Computed values

The (010) surface of PtCu5 (Cmmm) (5.4 Å film) was studied in DFT (PBEsol) (remark: doubtful: the k-mesh, or the interpolation on it, may be too coarse), where its electronic density of states near the Fermi level (within about 0.2 eV) equals 0.256 states/eV per atom.
Within DFT (PBEsol), the (001) B27 TiSi surface (t_film = 5.0 Å) is found to have an electronic density of states near the Fermi level (within about 0.2 eV) of 1.221 states/eV per atom.
Within DFT (r2SCAN), the (111) AuGa2 surface (Fm-3m, no. 225) (t_film = 10.5 Å) is found to have an electronic density of states near the Fermi level (within about 0.2 eV) of 0.426 states/eV per atom.
TiCrH (Amm2, no. 38) was studied in PW91, where its electronic density of states near the Fermi level (within about 0.2 eV) equals 0.762 states/eV per atom and its average electron speed at the Fermi level equals 3.506 10⁵ m/s.
the (11-20) LuLa surface (P-6m2, no. 187) (t_film = 7.1 Å) was studied in DFT (PBEsol) (remark: doubtful), where its electronic density of states near the Fermi level (within about 0.2 eV) equals 1.467 states/eV per atom.
Within DFT (PBEsol), the (010) PdAg2ZnAl4 surface (Amm2, no. 38) (t_film = 7.4 Å) is found to have an electronic density of states near the Fermi level (within about 0.2 eV) of 0.315 states/eV per atom.
Within DFT (r2SCAN), the (100) WGeSi surface (Ibam, no. 72) (t_film = 8.0 Å) is found to have an electronic density of states near the Fermi level (within about 0.2 eV) of 0.580 states/eV per atom.
CoNiGeSi (Pmc21, no. 26) was studied in DFT (PBE), where its electronic density of states near the Fermi level (within about 0.2 eV) equals 0.355 states/eV per atom.
the (001) NiAl2 surface (Immm, no. 71) (t_film = 4.0 Å) was studied in DFT (LDA), where its electronic density of states near the Fermi level (within about 0.2 eV) equals 0.723 states/eV per atom.
A (010)-oriented film of NiTi (film thickness ~10 Å) was studied in DFT (PBEsol), where its electronic density of states near the Fermi level (within about 0.2 eV) equals 1.015 states/eV per atom.
TiW7 (Cmmm, no. 65) was studied in DFT (r2SCAN), where its electronic density of states near the Fermi level (within about 0.2 eV) equals 0.525 states/eV per atom.
A two-dimensional crystal of TaWS2Se2 (Pm, no. 6) (1L) was studied in DFT (PBE), where its electronic density of states near the Fermi level (within about 0.2 eV) equals 0.501 states/eV per atom.
the (100) SrRu2As2 surface (I4/mmm, no. 139) (t_film = 6.2 Å) was studied in DFT (r2SCAN), where its electronic density of states near the Fermi level (within about 0.2 eV) equals 0.576 states/eV per atom.
A (11-20)-oriented film of HfZr (≈8 Å thick, Hf → Al substitution at the outermost Hf sites) was studied in DFT (r2SCAN), where its electronic density of states near the Fermi level (within about 0.2 eV) equals 1.121 states/eV per atom.
the (001) FeB surface (Cmcm, no. 63) (t_film = 7.4 Å) was studied in DFT (PBE), where its electronic density of states near the Fermi level (within about 0.2 eV) equals 0.818 states/eV per atom, its spin polarisation of the electronic states near the Fermi level equals -54.15 % and its largest on-site spin moment equals 1.757 Bohr magnetons.
the (100) PtNiSi2 surface (Pmn21, no. 31) (t_film = 7.0 Å) was studied in DFT (PBEsol), where its electronic density of states near the Fermi level (within about 0.2 eV) equals 0.428 states/eV per atom.
the (11-20) Si2CGe surface (R3m, no. 160) (t_film = 5.3 Å) was studied in DFT (PBE), where its electronic density of states near the Fermi level (within about 0.2 eV) equals 0.488 states/eV per atom.
the (100) BaNbMnAs2 surface (I-4m2, no. 119) (t_film = 4.0 Å) was studied in DFT (PBEsol), where its electronic density of states near the Fermi level (within about 0.2 eV) equals 0.517 states/eV per atom, its spin polarisation of the electronic states near the Fermi level equals -70.03 % and its largest on-site spin moment equals 3.020 Bohr magnetons.
Within DFT (PBEsol), the (11-20) ZnSnCTe surface (R3m, no. 160) (t_film = 5.7 Å) is found to have an electronic density of states near the Fermi level (within about 0.2 eV) of 0.360 states/eV per atom.
Within DFT (PBE), the (010) PdNi3GeSi surface (P21/m, no. 11) (t_film = 7.5 Å) is found to have an electronic density of states near the Fermi level (within about 0.2 eV) of 0.619 states/eV per atom.
Ru2P (Fm-3m) was studied in r2SCAN+rVV10, where its electronic density of states near the Fermi level (within about 0.2 eV) equals 1.231 states/eV per atom and its average electron speed at the Fermi level equals 4.949 10⁵ m/s.
The (001) surface of CdSe (Fm-3m) (17.0 Å film) was studied in AM05 (remark: doubtful), where its electronic density of states near the Fermi level (within about 0.2 eV) equals 0.167 states/eV per atom.
The (100) surface of NbWSi4 (C2/m) (16.1 Å film) was studied in DFT (PBE), where its electronic density of states near the Fermi level (within about 0.2 eV) equals 0.447 states/eV per atom.
the (11-20) TaNbN2 surface (P-6m2, no. 187) (t_film = 7.3 Å) was studied in DFT (PBE), where its electronic density of states near the Fermi level (within about 0.2 eV) equals 0.507 states/eV per atom.